Calculated properties

[HSE06] Pb2CdF6 (lead cadmium fluoride) (Immm, no. 71): ΔH_f = -2.4 eV per atom